First-principles data

Li4B3C5 (P-6m2, hexagonal) was studied in r²SCAN, where its enthalpy of formation equals -0.33 eV per atom.
KGe2Si5Sb (R3m, rhombohedral) was studied in r²SCAN+rVV10, where its enthalpy of formation equals -0.01 eV per atom.